Simulation summary

1. CsGeTaS5 (P-1), under biaxial strain of +2.4% in the (001) plane: HSE06 theoretical E_g^dir 2.053 eV
2. KLaTe4 (P4/nbm): PBEsol G_H 15.37 GPa, aggregate Young's modulus Y (VRH) 38.61 GPa, stiffness matrix element C11 54.06 GPa, stiffness matrix element C12 30.84 GPa, stiffness matrix element C13 12.89 GPa